crystal	functional	remark	result
a-Ge–Sb–Te (36 at.% Ge, 30 at.% Sb and 34 at.% Te)	r2SCAN with HSE06's shift	a learned potential made the glass; this method failed a lab check: Tauc gap, between like materials	theoretical Tauc gap 0.341 eV
amorphous As26Se46Te28	r2SCAN with HSE06's shift	a learned potential made the glass; this method failed a lab check: Tauc gap, between like materials	theoretical Tauc gap 1.068 eV
amorphous aluminum scandium oxide (Sc/(Al+Sc) = 0.34)	r2SCAN with HSE06's shift	a learned potential made the glass	theoretical Tauc gap 5.883 eV; refractive index at 633 nm 1.830
a-Ge–Te–Se (40 at.% Ge, 45 at.% Te and 15 at.% Se)	r2SCAN with HSE06's shift	a learned potential made the glass; this method failed a lab check: Tauc gap, between like materials	theoretical Tauc gap 0.502 eV
a-Hf-La-Al-O-N (cation ratio Hf:La:Al = 69:17:14, N/(N+O) = 0.27)	r2SCAN with HSE06's shift	a learned potential made the glass	theoretical Tauc gap 3.748 eV; refractive index at 633 nm 2.211
a-Si-B-O-N (cation ratio Si:B = 91:9, N/(N+O) = 0.71)	r2SCAN with HSE06's shift	a learned potential made the glass	theoretical Tauc gap 4.785 eV; refractive index at 633 nm 1.902
a-TaSiOx (Ta:Si = 87:13)	r2SCAN with HSE06's shift	a learned potential made the glass	theoretical Tauc gap 4.732 eV; refractive index at 633 nm 2.032
amorphous B68Al32 oxynitride with 38% N	r2SCAN with HSE06's shift	a learned potential made the glass	theoretical Tauc gap 4.914 eV; refractive index at 633 nm 1.722
a-Ge–As–Sb–Te (42 at.% Ge, 17 at.% As, 10 at.% Sb and 31 at.% Te)	r2SCAN with HSE06's shift	a learned potential made the glass; this method failed a lab check: Tauc gap, between like materials	theoretical Tauc gap 0.322 eV
a-Ge–Si–Sb–Te (47 at.% Ge, 13 at.% Si, 9 at.% Sb and 31 at.% Te)	r2SCAN with HSE06's shift	a learned potential made the glass; this method failed a lab check: Tauc gap, between like materials	theoretical Tauc gap 0.450 eV
a-Hf0.53Ta0.47Ox	r2SCAN with HSE06's shift	a learned potential made the glass	theoretical Tauc gap 4.766 eV; refractive index at 633 nm 2.131
amorphous Si53Mg28K13Zn6 oxide	r2SCAN with HSE06's shift	a learned potential made the glass	theoretical Tauc gap 5.409 eV; refractive index at 633 nm 1.541
a-Zr0.51Ga0.26W0.23Ox	r2SCAN with HSE06's shift	a learned potential made the glass	theoretical Tauc gap 4.167 eV; refractive index at 633 nm 2.068
a-Sb–Te–S (50 at.% Sb, 23 at.% Te and 27 at.% S)	r2SCAN with HSE06's shift	a learned potential made the glass; this method failed a lab check: Tauc gap, between like materials	theoretical Tauc gap 0.627 eV
a-Ga0.72Zr0.28Ox	r2SCAN with HSE06's shift	a learned potential made the glass	theoretical Tauc gap 4.438 eV; refractive index at 633 nm 1.972
a-Bi0.65Ta0.22W0.13Ox	r2SCAN with HSE06's shift	a learned potential made the glass	theoretical Tauc gap 3.678 eV; refractive index at 633 nm 2.341